Calculated properties

With r2SCAN+rVV10, we obtain for a single Co adatom on the Ru(0001) surface alloy with 25 at.% Ta in the outermost layer (remark: the added element's arrangement is assumed) an adatom–Ru bond length (shortest) at the lowest-barrier diffusion transition state of 2.31 Å, a h_TS of the easiest hop (zero at the clean surface's outermost atom) of 1.90 Å, a q_Bader(TS), lowest-barrier hop of 0.06 e and a Hirshfeld spin moment (absolute value) of the diffusing adatom at the top of the lowest hopping barrier of 2.09 μ_B. Calculations on the reaction Ni(dmap)* → Ni(CH3N(CH3)CHCH(CH3)O)* + H* on Si-terminated NiSi2(111) (dmap: 1-dimethylamino-2-propoxide) with r2SCAN+rVV10//rev-vdW-DF2 (remark: the same calculation in rev-vdW-DF2 missed its lab check; the barrier may be too low, as DFT didn't follow the whole path) yield a barrier height from the adsorbed reactant to the transition state of 1.95 eV. Calculations on the aqueous cleavage of the Si-O bond of SiH2(OSiH3)-OSiH3 (a cluster model of hydrogen silsesquioxane) by acid hydrolysis with H3O⁺ (3 further explicit waters, etchant at 1 mol/L, associative path) with DLPNO-CCSD(T)/CBS//B3LYP-D4 plus ωB97M-V/SMD solvation (remark: this method missed its lab check; probably too high, as the hydronium must stay beside the bond) yield a Gibbs free energy barrier at 25 °C (largest rise from the reactants or any preceding minimum) of 89.0 kJ mol⁻¹ and a per-bond log10 TST rate (rate in s⁻¹) for 1 M etchant at T = 25 °C of -2.8. Calculations on polar orthorhombic HfO2 with Si substituting for 6.25% of the cations (zero stress, single Hf30Si2O64 SQS cell, homogeneous polarization switching with polar and spacer layers interchanged) with r2SCAN+rVV10 yield a transition-state cell volume normalized per cation site of 34.47 Å^3 and a calculated bandgap energy (at the transition state) of 5.29 eV.